Simulation summary

With hybrid DFT (HSE06), we obtain for Tc on Si's site in β-Si3N4 in P63/m (charge +1, spin 1, about Cs symmetry, nucleus: Si with 4 N at 1.72 to 1.76 Å, 3.23 Å from the atom with the most spin, mean of 2 alike) a Voronoi spin population of the atom of 0.011 electrons, a local s-channel spin population (PAW-sphere projection) of 0.002 electrons, an atomic p spin population ρ<sub>p</sub> (PAW sphere) of 0.005 electrons and an integrated d spin density inside the atomic PAW sphere of 0.003 electrons.
With hybrid DFT (HSE06), we obtain for a Si dangling bond with two Si back bonds and one O back bond near the Si(001)/SiO<sub>2</sub> interface after Cl addition (1.3 Å from interface 1 on the Si side) (remark: one site in one model; shallow levels aren't counted; a lower structure may be missing) a defect charge stable across the Si bandgap of 0.00 e.
With r2SCAN on r2SCAN+rVV10 geometries, we obtain for the reaction Si-Si + HCl → Si-Cl + H-Si of one molecule with one Si-Si bond in SiOₓ (amorphous, x = 1.5, cell formula Si<sub>44</sub>O<sub>66</sub>) (lowest of all such bonds tested) (remark: barely checked against measurements; the glass is a bond-switching model; probably about 0.2 eV too low, to judge by coupled cluster on molecules) a saddle-point energy (isolated molecule + pristine glass taken as zero) of 0.98 eV.
With hybrid DFT (HSE06), we obtain for Sc on the Hf site complexed with Si on the Hf site in monoclinic hafnium oxide (global-minimum configuration found for each charge state) (remark: not checked against measurements) a variation in defect formation energy with Fermi level at the top of the valence band, charge state -1, isotropic volume change of -1.5% of 15 meV, a variation in defect formation energy with Fermi level at the top of the valence band, charge state -1, isotropic volume change of +1.5% of -6 meV, a change in defect formation energy at -2% biaxial strain in the (001) plane for charge state -1, with the Fermi level at the VBM of -158 meV, a change in defect formation energy at +2% biaxial strain in the (001) plane for charge state -1, with the Fermi level at the VBM of 2 meV, a formation energy relative to the unstrained crystal at -1% strain under [100] uniaxial stress, charge -1, Fermi energy at the valence band edge of 83 meV and a formation energy relative to the unstrained crystal at +1% strain under [100] uniaxial stress, charge -1, Fermi energy at the valence band edge of -90 meV.
Calculations on Bi on the Hf site in zircon-type hafnium silicate (net magnetization 0 μB (q = +1), 1 μB (q = 0)) with HISS (remark: such values missed their lab check) yield a free-to-bound emission linewidth at 0 K (electron capture in charge state +1) of 0.70 eV and an emission FWHM at 0 K for hole capture in charge state 0 of 0.61 eV.
With DFT (r2SCAN), we obtain for terbium-doped tetragonal ZrO<sub>2</sub> (space group P42/nmc) with Tb on 18.8% of its cation sites and compensating vacancies on 4.69% of its O sites (fully relaxed, single Zr<sub>26</sub>Tb<sub>6</sub>O<sub>61</sub> SQS) (remark: the same calculation in r2SCAN+rVV10 missed its lab check; the polar phase is strongly distorted; a more distorted form of the stress-free polar phase is lower; the tetragonal cell has distorted in this method; nearer to cubic than to tetragonal) an energy relative to the polar orthorhombic Pca2_1 phase of -66.8 meV per formula unit.
Calculations on an α-In<sub>2</sub>Se<sub>3</sub>-type monolayer of Al<sub>2</sub>SeTe<sub>2</sub> (Te-Al-Se-Al-Te from the bottom) (relaxation started from the polar configuration with the tetrahedral metal site below the octahedral one) with DFT-PBEsol (remark: not checked against measurements) yield a VBM energy with the top-side vacuum level set to zero of -5.570 eV and a conduction band edge with respect to the vacuum level above the slab of -4.537 eV.
With optB86b-vdW on r2SCAN geometries, we obtain for Li diffusion via vacancies in cubic zirconium carbide (ZrC) in Fm-3m (occupying the Zr lattice site, associated with a missing Zr atom) (remark: not checked against measurements; activation energies built on it missed their lab check) a 3D migration barrier of 4.90 eV and a peak energy of the highest impurity–vacancy exchange step, measured from the most strongly bound impurity–vacancy pair of 4.34 eV.
Calculations on SiH<sub>2</sub>Cl<sub>2</sub>* ⟶ SiH<sub>2</sub>Cl* + Cl* on a 15.8 nm⁻² Si-precovered, Si-terminated PtSi(011) surface (b < a < c) (in-plane cell area 1.58 nm²) with harmonic transition-state theory on rev-vdW-DF2 (remark: this method missed its lab check on clean surfaces' barriers; the search may have missed a lower arrangement of the layer) yield a base-10 logarithm of the forward reaction rate constant in s⁻¹ at 200 °C of 6.3, a base-10 logarithm of the forward reaction rate constant in s⁻¹ at 300 °C of 7.3, a base-10 logarithm of the forward reaction rate constant in s⁻¹ at 400 °C of 8.0 and a log10 of the reactive sticking probability at 300 °C of -5.0.
Calculations on N on the O site complexed with a vacant Al site in theta-alumina in C2/m (charge 0, spin 1, on the Al site with 4 O at a mean 1.77 Å and the O site with 3 Al at a mean 1.83 Å, about Cs symmetry, nucleus: Al with 6 O at 1.89 to 1.98 Å, part of the defect, 3.75 Å from the atom with the most spin) with DD-PBE0 on HSE06 geometries yield an e²qQ/h of ²⁷Al of 7.02 MHz and a Voronoi spin population of the atom of 0.000 electrons.
Calculations on Ti diffusion along the Σ3(112)[1-10] symmetric tilt GB in fcc Rh with DFT (r2SCAN) (remark: this method missed its lab check) yield an activation energy for migration of the Ti–vacancy pair on Rh sites along [1-10] of 1.20 eV, an activation energy for migration of the Ti–vacancy pair on Rh sites along [11-1] of 1.22 eV, an E<sub>m</sub> of the Ti interstitial/interstitialcy along [1-10] of 0.61 eV and an E<sub>m</sub> of the Ti interstitial/interstitialcy along [11-1] of 1.02 eV.
With DFT (r2SCAN), we obtain for Mg-substituted InAlP<sub>2</sub> (P-4m2, 12.5% of the Al sublattice, dopant concentration 1.4×10²¹ cm⁻³) (ordered alloy, neutral dopants in a periodic supercell, undoped r2SCAN lattice parameters, without SOC) (remark: the same calculation in HSE06 missed its lab check) a computed ΔE<sub>g</sub> (undoped host, same hole density, jellium background) of 0.054 eV, an optical effective mass for the same hole doping modelled by a uniform neutralising background instead of dopants of 0.702 m_0 and an unscreened plasma frequency ħω_p (undoped host, same hole density, compensating jellium) of 1.63 eV.
Calculations on a B substitutional complexed with a Se substitutional in silicon (Si) (Q = 0, S = 1/2, point group ~Cs) with PBEsol on HSE06 geometries (remark: probably depends on the cell's size) yield a sum of B atomic spin populations of 0.07 electrons, a sum of Se atomic spin populations of 0.04 electrons and a sum of Si atomic spin populations of 0.89 electrons.
With LDA on r2SCAN+rVV10 geometries, we obtain for a short-circuited RuO<sub>2</sub>(100)/Hf<sub>0.5</sub>Zr<sub>0.5</sub>O<sub>2</sub>(001)/RuO<sub>2</sub>(100) capacitor with a polar Pca2_1 film and O-terminated electrodes (8 cation planes thick, ordered alloy, rutile RuO2 strained to fit the film, abrupt single-domain model, polarization counted from cubic fluorite, with 1 O added for each outermost cation at its top interface, at the top electrode) (remark: the same calculation in r2SCAN+rVV10 missed its lab check; carriers spilled into the film in r2SCAN+rVV10, so barriers and fields reflect a pinned band edge, not the interface; sensitive to spin; includes any change in the interface's bonding) a change in electron Schottky barrier height on polarization reversal (P away from minus toward the electrode) of -1.16 eV.
Calculations on the ligand transfer Cl* + H(Me2amd) → Me2amd* + HCl (Me2amd = N,N'-dimethylacetamidinate), which hands Me2amd to a top Co atom (originally bonded to 5 Cl) on (10-14) CoCl<sub>2</sub> (surface area of 1.49 nm² per cell) with rev-vdW-DF2//r2SCAN+rVV10 (remark: r2SCAN+rVV10 missed its lab check on barriers; a lower path may exist; its electronic state is in doubt; the saddle may be that of another motion) yield a barrier height measured from the adsorbed state of 1.59 eV, an energy of the TS referenced to the separated reactants of 0.16 eV and a backward barrier from the adsorbed product state of 0.01 eV.
With LAK ΔSCF on r2SCAN geometries, we obtain for an N atom (bonded to 1 N at 1.36 Å and 3 Ti at 2.03 to 2.04 Å; bonded to the added N; in the electrode's outer plane) at N on O's site (0.7 Å outside the electrode's outer plane) in a stack of metal-insulator-metal stack of monoclinic (010) ZrO<sub>2</sub> with (001) TiN electrodes and an additional oxygen dose of 5.5 × 10¹⁴ atoms/cm² (remark: atoms' shifts narrowly missed their lab check; one small model of the interface; includes a wider rearrangement of the stack; atoms move off their sites) a N 1s BE (vs. E<sub>F</sub>, calibrated to one measured line) of 397.21 eV and a N 1s binding energy shift with respect to the average peak position within the electrode without the defect of 0.09 eV.